| crystal | symmetry | system | theory | remark | result |
|---|---|---|---|---|---|
| tetragonal Rh3Ni4 | I4/mmm | (001) facet, thickness t = 12.2 Å | r2SCAN | - | magnetic moment per atom 0.9 μB per atom |
| tetragonal rutile vanadium dioxide | - | (100) facet, thickness t = 11.3 Å | PBEsol+U | doubtful: it includes the strain energy of another functional's geometry | E_surf 0.4 J/m² |
| Ca2CdI6 | P-31m | - | rVV10 | - | conduction-band effective mass 0.35 mₑ |
| monoclinic SrZn2F6 | C2/m | (010) facet, thickness t = 8.0 Å | HSE06 | - | E_surf 0.4 J/m² |
| monoclinic Ga2AlAsP2 | C2 | - | SevenNet-0 (machine-learned potential) | - | formation energy 0.0 eV per atom |
| BaSr2Ga2Si2 | - | (010) film, about 12 Å thick (on the ordered crystal's own axes) | HISS | - | calculated VBM–CBM gap 0.0 eV |
| monoclinic PbSnSSe | P21/m | (010) facet, thickness t = 4.2 Å | HSE06 | - | calculated direct band gap 2.122 eV |
| Rb2NaNbOF5 | I4mm | neutral Rb vacancy, 30-atom cell, from the pure elements | vdW-DF3-opt1 | doubtful: it includes the strain energy of another functional's geometry | defect formation energy 1.3 eV |
| hexagonal EuHgPb | P63mc | (10-10) facet, thickness t = 8.6 Å | PET-OMat-S (machine-learned potential) | - | E_surf 0.6 J/m² |
| Ir5Ge7 | I4mm | neutral Ge vacancy (5-fold site), 36-atom cell, Ge-rich | SG4 | doubtful: it includes the strain energy of another functional's geometry | defect formation energy 3.0 eV |
| tetragonal Sn4GeTe5 | I4 | - | LDA | doubtful: it includes the strain energy of another functional's geometry | formation energy -0.2 eV per atom |
| triclinic K4As3PH4 | P1 | - | PBEsol | - | conduction-band effective mass 0.43 mₑ |